Calculated properties

r2SCAN ΔSCF on r2SCAN+rVV10 geometries run on bare TiN(100), N atom (bonded to H and 2 C) of intact adsorbed imidazole, coverage 0.86 per nm² (remark: not checked against measurements) finished: initial-state part of the N 1s shift (relative to N bonded to H and 2 C in gaseous imidazole, after adding the adsorbate-free surface's work function) = 1.18 eV